Simulation summary

HSE06-D3(BJ)//r²SCAN+rVV10 predicts that the reaction N-H* + Hf(OiPr)4 → N-Hf(OiPr)3* + iPrOH (Hf(OiPr)4 = tetraisopropoxohafnium) at a full inhibitor layer of acetic acid (bound by AcOH + NH2* → C2H3O2* + NH3; 4.3 per nm²), less one molecule per cell, on amorphous Si₃N₄ with 4.3×10¹⁴ cm⁻² NH₂ and 4.3×10¹⁴ cm⁻² NH (1.16 nm² cell) (remark: not checked against measurements; its edge-sharing tetrahedra may be unusually reactive; one patch of a glass that a learned potential made; the slab has a lower form) has an apparent barrier (transition state vs. separated reactants) of -0.07 eV, a shift of the transition-state energy by the inhibitor, inhibited less uninhibited surface, each at its best site of 1.15 eV, a reaction energy with the products still adsorbed, referenced to the separated reactants of -0.44 eV and a reaction energy including product desorption, relative to the separated reactants of -0.48 eV.
LAK + Boltzmann transport with a constant relaxation time gives alpha-diniobium carbide (space group Pnma) (r2SCAN structure, axes b < c < a) (remark: the same calculation in r2SCAN missed its lab check on Hall coefficients for a constant mean free path) an ordinary low-field Hall coefficient RH for B ∥ a at 295 K (negative for electrons) of -11.0 ×10⁻¹⁰ m³/C, an initial slope dρ_H/dB of the ordinary Hall resistivity for B ∥ b at 295 K (negative if electron-like) of -46.5 ×10⁻¹⁰ m³/C, an ordinary weak-field Hall coefficient at 295 K with the field along the c axis (negative for electron-like carriers) of -18.5 ×10⁻¹⁰ m³/C and a directionally averaged low-field Hall coefficient R0 at T = 295 K of -25.4 ×10⁻¹⁰ m³/C.
r²SCAN+rVV10 predicts that a shorted ZrO₂-based FeCAP (Pca21 phase, (111) orientation) with Ir(111) electrodes (6 cation planes thick, fcc Ir strained to fit the film, abrupt single-domain model, polarization counted from cubic fluorite, planes counted from the interface that the polarization points away from) (remark: not checked against measurements) has an average Bader charge of the cations in cation plane 1 of 2.61 e, an average Bader charge of the cations in cation plane 2 of 2.68 e, an average Bader charge of the cations in cation plane 3 of 2.68 e, an average Bader charge of the cations in cation plane 4 of 2.68 e, an average Bader charge of the cations in cation plane 5 of 2.68 e and an average Bader charge of the cations in cation plane 6 of 2.55 e.
ωB97M-V//ωB97X-D3(BJ) predicts that gaseous CH3NCCHC(CH3)NCH3 (remark: not checked against measurements) has a first adiabatic ionization energy of 7.27 eV.
rev-vdW-DF2 with HSE06 band edges gives interstitial Al in rhombohedral BaTiO3 (space group R3m) (with the pure elements as reservoirs) (remark: a lower state may be missing; not checked against measurements) a formation energy (EF = Eg/2) of -0.61 eV and a thermodynamically stable charge state at EF = E_VBM + Eg/2 of 3 e.
DD-r²SCAN predicts that vanadium (V, which isn't a vacancy) on Si's site in α-quartz SiO2 (space group P3221) (net spin 1 μB at charge 0 and 2 μB at charge -1) (remark: such barriers missed their lab check, and real ones can be far lower) has a classical barrier for electron capture at charge state 0 (configuration-coordinate diagram) of 1.85 eV and a Marcus-theory energy barrier to electron capture, initial charge 0 of 1.72 eV.
RPBE//rev-vdW-DF2 gives adsorbed NH₃ + adsorbed O → adsorbed NH₂ + adsorbed OH on Al-terminated θ-CuAl₂(001) an activation energy relative to the separately adsorbed reactants of 1.01 eV.
RPBE//r²SCAN+rVV10 gives the reaction O(surface) + F2(g) → 2 F(surface) + 1/2 O2(g) on fluorinated MgO(111) with 13.1 bridging F atoms per nm², in which 6.6 O atoms per nm² are then each replaced by 2 F (0.92 nm² cell) (remark: not checked against measurements; a rebuilt layer, which a real surface needn't reach) a mean reaction energy between zero coverage and this coverage of -4.81 eV.
r²SCAN-D4/SMD//B3LYP-D4 predicts that the aqueous oxidation of the Si-Si bond of SiH2(OH)-Si(GeH3)3 (a cluster model of SiGe) by peracetic acid (3 further explicit waters, etchant at 1 mol/L, multistep oxidation) (remark: this method missed its lab check; in ωB97M-V/SMD it lies below a neighboring minimum, so is no barrier from that side) has a G(TS1) − ΣG(isolated reactants) at 25 °C (Si–O bond formation and 2 H transfers) of 53.7 kJ mol⁻¹.
DFT (r2SCAN) predicts that a Zn atom (neighbours O at 1.91, 1.93, 1.97 and 2.09 Å; nearest metal Ga at 3.06 Å; 4.44 Å from the defect) at an O vacancy holding one H (charge 0; as H on metal; the missing O was bonded to 2 Ga and 1 Zn; nearest metals Ga at 1.9 Å, Zn at 2.5 Å, Ga at 2.9 Å, Ga at 3.0 Å and In at 3.6 Å) in a-InGaZnO₄ (remark: a learned potential made the glass; this form is never the stable one in HSE06) has a s contribution to the local spin moment in the PAW sphere of 0.003 electrons, an α minus β p-electron population in the atom's PAW sphere of 0.002 electrons and a spin-up minus spin-down d occupation in the atom's PAW sphere of 0.001 electrons.
harmonic transition-state theory on rev-vdW-DF2 gives on Ni(111), the step BH₂OC(CH₃)(CHC(CH₃)(O))(a) → acac(a) + BH₂(a) (acac: acetylacetonate) (remark: this method missed its lab check on barriers) a base-10 logarithm of the forward reaction rate constant in s⁻¹ at 200 °C of 4.7, a base-10 logarithm of the forward reaction rate constant in s⁻¹ at 300 °C of 6.2, a base-10 logarithm of the forward reaction rate constant in s⁻¹ at 400 °C of 7.3, a base-10 logarithm of the per-site reverse rate constant in s⁻¹ at 300 °C and unit coverages of 8.5 and a log10 of the reaction probability per gas-surface collision at 300 °C of -0.1.
r²SCAN + T-matrix and Boltzmann transport gives a Nb atom occupying a C lattice site (Nb_{C}) in 4H-silicon carbide (space group P6₃mc) (4H polytype, quasi-cubic (k) C site, charge +2, 1 unpaired electron, Nb relaxed off the site, no free-carrier scattering, 1e20 defects/cm³, 300 K, relaxation-time approximation) (remark: this method missed its lab check on dopants that give free carriers; the defect's scattering is probably a little low; leaves out scattering by the defect's spin or reorientation) a phonon frequency at 50% cumulative lattice thermal conductivity of 2.1 THz and a phonon MFP Λ at κ_cum/κL = 50% of 2300 nm.
RPBE//rev-vdW-DF2 gives AlClI₃* → AlClI₂* + I* on the Al-terminated Al₃Ta(110) surface (remark: this method puts whole depositions too far uphill; a bond is so stretched that an adsorbate may be little more than its pieces) a reaction energy with each species adsorbed separately of -0.94 eV.
DFT-LDA gives (Zn, Si)-codoped w-AlN with Zn on 4.17% and Si on 4.17% of cation sites (stress-free, one quasi-random Al44Zn2Si2N48 cell) (remark: the same calculation in r2SCAN+rVV10 missed its lab check) a squared thickness-mode coupling factor k_t² of 7.3 %.
HISS gives N_O in amorphous Ga-Zn oxide (Ga:Zn = 1:5) (at an O site originally bonded to Ga at 1.80 Å, Ga at 1.82 Å, Zn at 1.96 Å) (remark: a learned potential made the glass; not checked against measurements, and a related check on crystals missed; a single hole may be bound too weakly; one site in one model; includes a lasting rearrangement of the glass) a donor level (+/0) below Ec of 2.33 eV and a donor level (+/0) above Ev of 1.17 eV.
r²SCAN+rVV10 gives Mg-doped wurtzite ZnO with Mg on 16.7% of cation sites ((0001) film at -2% biaxial strain, one quasi-random Zn40Mg8O48 cell) (remark: this method missed its lab check) an ε∞ (E ⊥ c) of 3.94 and a high-frequency dielectric constant parallel to the c axis of 4.09.
r²SCAN+rVV10 predicts that tetragonal (P42/nmc) ZrO2 with La on 6.25% of the cation sites and compensating vacancies on 1.56% of the O sites (clamped to the polar phase's (001) plane at -1% biaxial strain, in its own lowest orientation, one quasi-random Zr30La2O63 cell) (remark: this method missed its lab check) has an εr^S (static, mean) of 46.3, a static permittivity normal to the film at fixed strain, with its fourfold axis in the film's plane of 61.9, a smallest principal component of the clamped static dielectric tensor of 20.7, a middle eigenvalue of the static dielectric tensor at fixed strain of 52.7 and a maximum principal static dielectric constant, strain-clamped of 65.5.
PBE0-D3(BJ)/SMD//B3LYP-D4 gives the aqueous cleavage of the Si-O bond of SiH(OSiH3)2-OSiH3 (a cluster model of hydrogen silsesquioxane) by F⁻ (3 further explicit waters, etchant at 1 mol/L, associative path) (remark: this method missed its lab check) a Gibbs free energy barrier at 25 °C (largest rise from the reactants or any preceding minimum) of 71.3 kJ mol⁻¹ and a log10 of the per-bond transition state theory rate in s⁻¹ at 25 °C in 1 M etchant of 0.3.
r²SCAN on r²SCAN+rVV10 geometries gives a proton bound to O at the 180° domain wall on (11-20) in R3c LiTaO3 (the Y wall, charge +1, defect at (0.625, 0.875, 0.25) of the non-polar parent's rhombohedral cell, one defect per 81 Å² of wall) (remark: not checked against measurements) an energy barrier for moving the defect-free domain wall over the same wall area of 0.116 eV.
PBEsol ΔSCF on r²SCAN+rVV10 geometries predicts that a surface Ti atom (bonded to H and 8 Si; level with the adsorbate-free surface's top heavy atom) beside reacted Ta(NtBu)(NEt2)3 (split into C12H29N3Ta (on Si and Ti) and C4H10N (on Si and Ti)) on pristine (001) facet of C54-type TiSi₂ (coverage 0.64 per nm²) (remark: its lab check passed, but had no case like this; the thin slab distorts; the surface is metastable, as it has a lower form; its calibration, in a metal, may not carry over; other products may be lower) has a Ti 2p3/2 BE (vs. EF, one-point calibration to experiment) of 453.77 eV.
r²SCAN+rVV10 predicts that one Ne atom in HfSiO₄ (amorphous) (at one cell's lowest site, centred 3.21 Å from the nearest atom of the undisturbed glass, closest contact Ne to O 3.21 Å, at rest) (remark: a learned potential made the glass) has a Bader topological charge of Ne of -0.01 e, a max. atomic displ. (host atoms) of 0.01 Å and an energy cost of deforming the glass of 0.00 eV.
transition-state theory on r²SCAN+rVV10 gives the reaction AsH3(g) → AsH2* + H* (dissociative adsorption) at the two atoms of one dimer (bare Si and bare Si) on clean Si(001)-2×1, with one Sb atom in the nearest like top site that isn't bonded to the site (2.36 nm² cell) (remark: this method missed its lab check on barriers) a log₁₀ of the first-order rate constant for reaction from the adsorbed state, in s⁻¹, at 1000 °C of 10.8.
scalar-relativistic LDA gives the Sn–Tl pair (neutral atoms, isolated) (lowest electronic state found, relative to the separate atoms) (remark: not checked against measurements; lacks spin-orbit coupling, which matters here) an interatomic potential energy U(r) at r = 2 Å of 2.423 eV, an interatomic potential energy U(r) at r = 2.2 Å of -0.325 eV, an interatomic potential energy U(r) at r = 2.4 Å of -1.742 eV and an interatomic potential energy U(r) at r = 2.6 Å of -2.343 eV.
binary-encounter-Bethe (BEB) theory on Hartree-Fock orbitals with an ωB97M-V threshold gives gaseous SeH(tBu) (name: (tert-butyl)hydridoselenium) (remark: not checked against measurements) a σ_ion (total, electron impact, 10 eV) of 0.393 Å², a σ_ion (total, electron impact, 12 eV) of 1.04 Å², a σ_ion (total, electron impact, 15 eV) of 2.50 Å², a σ_ion (total, electron impact, 20 eV) of 5.89 Å², a σ_ion (total, electron impact, 30 eV) of 10.7 Å² and a σ_ion (total, electron impact, 50 eV) of 14.5 Å².
LC-ωPBE-D3(BJ)/SMD//B3LYP-D4 predicts that water-induced Si-C bond scission in the SiF₃-CH₂CH₂SiH₃ cluster model of SiC or SiCO in aqueous solution (3 further explicit waters, in pure water, associative path) (remark: this method missed its lab check; the change with temperature is unreliable) has a log₁₀(k_TST/s⁻¹) per bond (pure H₂O, 80 °C) of -9.8 and a log₁₀(k_TST/s⁻¹) per bond (pure H₂O, 160 °C) of -7.3.
scalar-relativistic Hartree-Fock predicts that the Be–Cs pair (neutral atoms, isolated) (lowest electronic state found, relative to the separate atoms) (remark: not checked against measurements) has an interatomic potential energy U(r) at r = 1.5 Å of 11.72 eV, an interatomic potential energy U(r) at r = 1.6 Å of 8.621 eV, an interatomic potential energy U(r) at r = 1.8 Å of 5.044 eV, an interatomic potential energy U(r) at r = 2 Å of 3.318 eV, an interatomic potential energy U(r) at r = 2.2 Å of 2.410 eV and an interatomic potential energy U(r) at r = 2.4 Å of 1.836 eV.
ωB97M-V//PBE0-D3(BJ) gives the gas-phase reaction SnCl3(OiPr) → SnCl3 + OiPr (remark: not checked against measurements) an enthalpy of bond dissociation at 298 K of 308.1 kJ mol⁻¹, a ΔG_rxn at 298 K and 1 bar of 254 kJ mol⁻¹, a ΔG_rxn at 500 K and 1 bar of 215 kJ mol⁻¹ and a ΔG_rxn at 700 K and 1 bar of 176 kJ mol⁻¹.
r²SCAN on r²SCAN+rVV10 geometries gives intact adsorbed AlMe2Cl on Ru(0001)-(2×2) with 0.25 ML of O in hcp sites (coverage 0.99 per nm²) an electron work function (EWF) with adsorbate of 5.26 eV.
hybrid DFT (HSE06) predicts that Mn on Ga's site in zinc-blende GaP (space group F-43m) (in its lowest form at each charge) (remark: not checked against measurements) has an elastic dipole P at charge -1, Fermi level at the valence band maximum, with Pij = P δij (positive for expansion of the host) of 2.3 eV.
ωB97M-V//ωB97X-D3(BJ) gives the gas-phase DEA reaction AsO₂H + e⁻ → As(O)H + O⁻ (remark: not checked against measurements) a thermochemical onset at 0 K of 1.99 eV.
ωB97M-V without VV10//ωB97X-D3(BJ) gives gaseous SiCl(OSiH3) (name: chloro(siloxo)silicon) a permanent electric dipole moment of 1.02 D.
LAK on r²SCAN geometries predicts that an O atom (bonded to 3 Ga; 2.34 Å from the defect) at an O vacancy (charge +2; the missing O was bonded to 3 Ga and 1 Zn; nearest metals Ga at 2.1 Å, Ga at 2.3 Å, Ga at 2.8 Å, Zn at 2.9 Å and Ga at 3.1 Å) in amorphous gallium-zinc oxide (5:1 Ga:Zn) (remark: such values missed their lab check; a learned potential made the glass; includes a lasting rearrangement of the glass) has a ¹⁷O C_Q of 5.42 MHz.